Computed values

compound, symmetry, case, method, remark, result
amorphous oxide with a metal composition of In:Ga:Zn = 4:2:3, -, "Zn atom (bonded to 4 O; 3.22 Å from the defect) at an O vacancy holding one H (charge +1; as H on metal; the missing O was bonded to 3 In and 1 Zn; nearest metals In at 2.1 Å, In at 2.3 Å, Zn at 2.3 Å, In at 2.4 Å and Zn at 3.2 Å)", r²SCAN, such values missed their lab check; a learned potential made the glass, quadrupole coupling C_Q of ⁶⁷Zn 14.5 MHz; field-gradient asymmetry η 0.23
amorphous In-Ga-Zn oxide (In:Ga:Zn = 1:1:4), -, "O atom (bonded to 4 Zn; 2.90 Å from the defect) at interstitial H (charge +1; as a hydroxyl; nearest metals Zn at 2.3 Å, Zn at 2.4 Å, Zn at 2.5 Å, Zn at 2.6 Å and In at 2.7 Å)", HSE06 on r2SCAN geometries, "such values missed their lab check; a learned potential made the glass; the sign means little, as η is near 1", quadrupole coupling C_Q of ¹⁷O -1.76 MHz
an isolated pair of neutral Si and Pb atoms, -, "lowest electronic state found, spin-unrestricted", scalar-relativistic r2SCAN, -, expectation value of S² (2 Å apart) 2.01; expectation value of S² (2.2 Å apart) 2.01
amorphous In-Zn oxide (In:Zn = 1:3), -, "defect-free, quenched sample 4", r2SCAN ΔSCF, such values missed their lab check; a learned potential made the glass, change in the mean binding-energy difference O 1s less In 3d (relative to crystalline In2O3) 0.03 eV; change in the mean binding-energy difference O 1s less Zn 2p (relative to crystalline ZnO) -0.53 eV
OH-terminated amorphous HfO₂ (6.7 OH nm⁻²), -, "bis(ethylcyclopentadienyl)ruthenium adsorbed on a full inhibitor layer of aniline (bound by aniline + OH* → C6H6N* + H2O; 4.2 per nm²), in-plane cell area 1.19 nm²", transition-state theory on optB88-vdW//r2SCAN+rVV10, not checked against measurements; one patch of a glass that a learned potential made; with estimated vibrations, Arrhenius activation energy of molecular desorption (250 °C) 0.89 eV; log10 of the rate constant of molecular desorption in s⁻¹ (150 °C) 7.6; log10 of the rate constant of molecular desorption in s⁻¹ (250 °C) 9.6; log10 of the rate constant of molecular desorption in s⁻¹ (350 °C) 11.0
Si, "Fd3̄m, cubic", "carbon replacing silicon at the intrinsic stacking fault on the (111) plane, defect charge of 0", r2SCAN (VASP), not checked against measurements, "segregation energy (on the site nearest the fault plane, negative if bound) 0.059 eV; segregation energy (on the lowest site near the fault, negative if bound) 0.003 eV; change in the fault energy per 1% of sites (estimated for a dilute random solution) -1.2 mJ/m²"
amorphous In-Ga-Zn oxide (In:Ga:Zn = 2:1:1), -, "In atom (bonded to 6 O at 2.10 to 2.45 Å), defect-free, quenched sample 6", r2SCAN with semicore states, "such values missed their lab check, which had only other elements; a learned potential made the glass", quadrupole coupling C_Q of ¹¹⁵In -199 MHz
4H-SiC, "P6₃mc, hexagonal", "O–vacancy defect pair (Oᵢ–V_Si), 4H polytype, charge -1, spin 1/2, on the hexagonal site of Si, about Cs symmetry, nucleus: Si with 4 C at 1.87 to 1.90 Å, 4.56 Å from the atom with the most spin, mean of 2 alike", r2SCAN on HSE06 geometries, -, net spin on the atom (in its Voronoi cell) 0.008 electrons
LiF(100), -, "ligand transfer F* + HCl → Cl* + HF, which hands Cl to a top Li atom (originally bonded to 5 F), 1.18 nm² slab cell", rev-vdW-DF2//r2SCAN+rVV10, r2SCAN+rVV10 missed its lab check on barriers; a lower path may exist, activation barrier (from the adsorbed state) 0.79 eV; transition-state energy (relative to the separated reactants) 0.51 eV; reverse barrier (from the adsorbed products) 0.52 eV
ligand loss from Ru(acac)(CH₃C(O)CHC(CH₂)O)* to give Ru(acac)* and CH₃C(O)CHC(CH₂)O* on Ru(101̄5), -, acac: acetylacetonate, r2SCAN+rVV10//rev-vdW-DF2, this method puts whole depositions too far uphill, reaction energy (each species adsorbed separately) -0.17 eV
a-La₂Si₂O₇, -, "reaction La-O + HF → La-F + H-O of one molecule with one La-O bond, one scissile bond of 2.38 Å picked for a low-energy TS, attacked La centre bearing 6 O, departing O bearing 1 Si and 2 La at 105° and 138° to the scissile bond", r2SCAN+rVV10, this method missed its lab check on reaction energies; a learned potential made the glass; other bonds change too; the search is unsure in glasses with a metal; the molecule falls apart with no barrier; the attacked bond doesn't fully break, "reaction energy (from the free gas and the empty glass, negative if favourable) -1.90 eV"
Ruddlesden-Popper phase Sr₃Hf₂O₇, -, "film orientation: (001), biaxial strain: -2%, space group: C2/c, axes: ideal Ruddlesden-Popper cell with a ≤ b", GGA-PBEsol, the same calculation in r2SCAN+rVV10 missed its lab check; r2SCAN+rVV10 missed a lab check of how strain shifts anatase's soft mode, soft-mode frequency along a 101 cm-1; soft-mode frequency along b 101 cm-1; soft-mode frequency along c 249 cm-1; soft-mode share of the ionic permittivity along a 0.31; soft-mode share of the ionic permittivity along b 0.31; soft-mode share of the ionic permittivity along c 0.37